crystal	space group	theory	result	experiment
MgTiW3N6	P1	r2SCAN	density 10.38 g/cm³; E_compound − E_competing phases 23 meV/atom; cohesive energy (E_coh) 6.41 eV atom⁻¹; N(E_F) 0.01 per eV per atom	-
Tb₃NbO₇	#63	r2SCAN	density 7.82 g/cm³; E_compound − E_competing phases 26 meV/atom	-
LiPtAl₂	#225	r2SCAN	density 7.69 g/cm³; E_compound − E_competing phases -23 meV/atom; cohesive energy (E_coh) 4.50 eV atom⁻¹; N(E_F) 0.23 per eV per atom	-
Cd₂SeS	#26	r2SCAN+rVV10	density 5.23 g/cm³; E_compound − E_competing phases 3 meV/atom; cohesive energy (E_coh) 2.86 eV atom⁻¹	-
Cu₂Sn	#194	r2SCAN+rVV10	density 8.83 g/cm³; E_compound − E_competing phases 207 meV/atom; cohesive energy (E_coh) 3.71 eV atom⁻¹; N(E_F) 0.28 per eV per atom	-
SrCeN₂	#166	r2SCAN+rVV10	density 6.25 g/cm³; E_compound − E_competing phases -119 meV/atom; cohesive energy (E_coh) 5.43 eV atom⁻¹	-
K2SiF6	R-3m	r2SCAN	density 2.94 g/cm³; E_compound − E_competing phases -70 meV/atom; cohesive energy (E_coh) 4.71 eV atom⁻¹	K2SiF6 (hieratite, Fm-3m): density 2.665 g/cm³ (synthetic)
orthorhombic MnFeP	Pnma	PBE	density 6.98 g/cm³; E_compound − E_competing phases -27 meV/atom; cohesive energy (E_coh) 4.66 eV atom⁻¹; N(E_F) 0.87 per eV per atom	-
2H-YCuO2	P63/mmc	BEEF-vdW	density 4.83 g/cm³	-
GaAlWO6	P42nm	r2SCAN+rVV10	density 7.01 g/cm³; E_compound − E_competing phases 13 meV/atom; cohesive energy (E_coh) 6.14 eV atom⁻¹	-
HfGeS₄	#12	r2SCAN+rVV10	density 4.52 g/cm³; E_compound − E_competing phases 80 meV/atom; cohesive energy (E_coh) 4.86 eV atom⁻¹	-
YCoSn	Pnma	r2SCAN	density 7.00 g/cm³; E_compound − E_competing phases 66 meV/atom; cohesive energy (E_coh) 4.54 eV atom⁻¹; N(E_F) 0.53 per eV per atom	-
SrPd₂As₂	#139	r2SCAN	density 7.52 g/cm³; E_compound − E_competing phases 1 meV/atom; cohesive energy (E_coh) 3.99 eV atom⁻¹; N(E_F) 0.37 per eV per atom	-
rock-salt tantalum nitride	-	r2SCAN+rVV10	density 15.34 g/cm³; E_compound − E_competing phases 384 meV/atom; cohesive energy (E_coh) 7.61 eV atom⁻¹; N(E_F) 0.36 per eV per atom	density 15.6 g/cm³ (δ, fcc); TaN (hexagonal, P-62m): cohesive energy 7.8 eV per atom (atomization enthalpy at 298 K, thermochemical cycle)
LiPN₂	#33	r2SCAN	density 2.94 g/cm³; E_compound − E_competing phases -212 meV/atom; cohesive energy (E_coh) 4.60 eV atom⁻¹	-
Sc₂Mg₂Hf₃Al₁₃	#99	r2SCAN	density 4.88 g/cm³; cohesive energy (E_coh) 4.26 eV atom⁻¹; N(E_F) 0.345 per eV per atom	-